First-principles data

Q: What does r2SCAN give for vanadium (V, which isn't a vacancy) on B's site in BN in F-43m (net spin 2 μB at charge 0 and 3 μB at charge -1) (remark: such values missed their lab check)?
A: The relaxation energy (charge 0, from the geometry of charge -1) is 0.44 eV, the Huang Rhys factor (charge 0, from the geometry of charge -1) is 5.2, the effective phonon energy (charge 0, along the 0/-1 configuration coordinate) is 67 meV, the relaxation energy (charge -1, from the geometry of charge 0) is 0.39 eV, the Huang Rhys factor (charge -1, from the geometry of charge 0) is 4.7 and the effective phonon energy (charge -1, along the 0/-1 configuration coordinate) is 64 meV.